DFT results

According to DFT (r2SCAN), the (10-12) surface of Hf3OsCu2 [P-3m1] has an E$_{vac}$ − E$_{F}$ of 4.13 eV.
According to DFT-PBEsol, the (111) face of Au$_{2}$HfIn intermetallic [Fm$\bar{3}$m] has an E$_{vac}$ − E$_{F}$ of 4.67 eV.